DFT results

clean amorphous HfO2, surface O atom (bonded to 3 Hf, and to Hf of the adsorbate; 1.2 Å below the adsorbate-free surface's top heavy atom) beside reacted HfCl4 (split into Cl3Hf (on Hf and O) and Cl (on Hf)), coverage 0.84 × 10¹⁴ cm⁻²
functional: r2SCAN+rVV10
remark: one small patch, and a learned potential made the glass; other products may be lower
shortest bond length O-Hf: 2.27 Å
longest bond length O-Hf: 2.32 Å
bond length O-Hf (to the adsorbate): 2.15 Å